DFT results

Calculations on Au3 Ba2 Sb4 Sn1 in C222, no. 21 with HSE06 yield a density of states within about 0.4 eV of the Fermi level of 0.248 states/eV per atom.

Calculations on Hf1 N4 Nb1 V1 Zr1 in P1, no. 1 with PBEsol yield a density of states within about 0.4 eV of the Fermi level of 0.312 states/eV per atom and an energy of mixing from Hf2NbVN4 and Zr2NbVN4 in the Cm structure of 0.191 meV/atom.

With r2SCAN, we obtain for As substituting for Ge in Fe3Ge in Pm-3m (1 in 8) a lattice constant a of 3.669 Å, a mean distance from the doped site to its 12 nearest neighbours of 2.602 Å and a change in volume per atom of 0.219 %.

Calculations on BaSrO2 in P-6m2 with HSE06 yield a computed smallest direct gap of 4.315 eV.

Calculations on a neutral Al vacancy (site 1 of 3) in Al4 Au1 Pt3 Y2 in P-4m2, no. 115 (30-atom supercell, referenced to the pure elements) with r2SCAN+rVV10 yield a formation energy of 2.64 eV.

Calculations on the (11-20) surface of Ni2AgCuIn2 in P3m1 (4.3 Å film) with PBEsol yield a work function of 4.24 eV.

Calculations on Al3 Ga2 N3 P2 in R3m, no. 160 with PBEsol yield a density of states within about 0.4 eV of the Fermi level of 0.102 states/eV per atom.

Calculations on a (010) slab of AlSb (aluminium antimonide) in Cm, no. 8 (thickness t = 9.6 Å) with HSE06 yield a density of states within about 0.2 eV of the Fermi level of 0.131 states/eV per atom.

With vdW-DF-cx, we obtain for Co1 Ir1 Ni1 Pd1 Si2 in Pmm2, no. 25 a volume of 12.4 Å³ per atom.

With TPSS, we obtain for a (001) slab of Ir1 P1 Te1 in P21/c, no. 14 (thickness t = 9.1 Å) (remark: doubtful: it includes the strain energy of another functional's geometry) a surface energy of 0.97 J/m².

With r2SCAN, we obtain for a (010) slab of GeS2 (germanium disulphide) in Fdd2, no. 43 (thickness t = 20.7 Å) a surface energy of 0.30 J/m².

With HSE06, we obtain for substitutional Al on the Ga site (next to 3 As and 1 P) in ordered In0.625Ga0.375P0.125As0.875 in Pmm2, no. 25 (substituted fraction x = 1/6) a computed widest gap near the Fermi level of 0.729 eV and a computed gap between filled and empty levels of 0.729 eV.

With MACE-MPA-0 (machine-learned potential), we obtain for substitutional Zr on the Hf site in Ga9 Hf2 Mg1 in P4/mmm, no. 123 (substituted fraction x = 1/8) a substitution energy of -0.44 eV.

With PBEsol, we obtain for ordered InP0.8Sb0.2 in Imm2, no. 44 a bulk modulus of 60 GPa.

Calculations on a (11-20) slab of Cu2 Ga2 Sc1 Y1 in P-3m1, no. 164 (thickness t = 4.2 Å) with r2SCAN+D3(BJ)-ATM yield a computed band gap of 0.00 eV.

As measured, CdSnAs2 (I-42d) has a = 6.093 Å. With r2SCAN, we obtain for chalcopyrite cadmium tin diarsenide a lattice constant a of 6.158 Å and a lattice constant c of 12.00 Å.

With PBEsol, we obtain for a (10-10) slab of Al3 La3 Si2 Zn1 in P-62m, no. 189 (thickness t = 12.5 Å) a computed band gap of 0.00 eV.

Calculations on Ag1 Ba3 O9 Sb2 in P-3m1, no. 164 with v2-sregTM (remark: doubtful: a missing or small moment may come from starting with too little spin, or none) yield a density of states within about 0.4 eV of the Fermi level of 0.211 states/eV per atom.

With PBEsol, we obtain for Co3 Ni2 O8 in C2/m, no. 12 a density of states within about 0.4 eV of the Fermi level of 0.620 states/eV per atom, a spin polarisation near the Fermi level of -6.41 %, a shear modulus (Hill average) of 84.09 GPa, a Young's modulus (Hill average) of 216.9 GPa, a largest spin moment on one atom of 1.081 μB and a Poisson's ratio (Hill average) of 0.290.

Calculations on a (11-20) slab of C1 N1 Sn2 Zr4 in P-3m1, no. 164 (thickness t = 6.6 Å) with LDA yield a density of states within about 0.2 eV of the Fermi level of 0.659 states/eV per atom.

With HSEsol, we obtain for a (110) slab of Cs1 H2 K1 Pd1 in I4mm, no. 107 (thickness t = 12.0 Å) an ionization energy of 3.31 eV.

Calculations on Al8 Mg1 Sr3 in R3m, no. 160 with LAK (remark: doubtful) yield a density of states within about 0.4 eV of the Fermi level of 0.497 states/eV per atom.

With LDA, we obtain for a (10-10) slab of alpha-nickel sulphide in P63/mmc, no. 194 (thickness t = 8.8 Å) a work function of 5.38 eV.

Calculations on a (10-11) slab of Pt1 Rh1 in R-3m, no. 166 (thickness t = 7.0 Å) with PBEsol yield a density of states within about 0.2 eV of the Fermi level of 1.842 states/eV per atom.

With HSE06, we obtain for Pd1 Pu2 Zn3 in R-3m, no. 166 (remark: not the ground state) a density of states within about 0.4 eV of the Fermi level of 0.506 states/eV per atom, a spin polarisation near the Fermi level of 8.88 % and a largest spin moment on one atom of 4.966 μB.

With WC, we obtain for a neutral native As interstitial in Al3 As6 Ga2 In1 in Pmm2, no. 25 (24-atom supercell, referenced to the pure elements) (remark: doubtful: it includes the strain energy of another functional's geometry) a formation energy of 2.97 eV.

With HSE06, we obtain for substitutional Se on the Te site in stannite-type Cu2HgSnTe4 (substituted fraction x = 1/16) a substitution energy of -0.13 eV.

With r2SCAN, we obtain for substitutional O on the N site (site 2 of 2) in N6 Ta1 Ti2 Zr3 in C2/m, no. 12 (substituted fraction x = 1/18) a lattice constant a of 5.441 Å, a lattice constant b of 9.431 Å, a lattice constant c of 5.443 Å, a mean distance from the doped site to its 6 nearest neighbours of 2.327 Å and a change in volume per atom of 0.240 %.

With r2SCAN, we obtain for a (001) slab of Au2 Cu2 Pd1 Zn2 in C2/m, no. 12 (thickness t = 6.3 Å) a work function of 4.70 eV.

Calculations on La1 N2 O1 Ta1 in Pmc21, no. 26 with r2SCAN yield a volume of 13.3 Å³ per atom.

Calculations on a (110) slab of Ca1 N1 Rh1 in P4/mmm, no. 123 (thickness t = 10.1 Å) with r2SCAN+SOC yield a density of states within about 0.2 eV of the Fermi level of 0.381 states/eV per atom.

Calculations on neutral Sb on the Al site in ordered In0.5Al0.5As0.5Sb0.5 in R3m, no. 160 (28-atom supercell, referenced to the pure elements) with MACE-MPA-0 (machine-learned potential) yield a formation energy of 1.44 eV.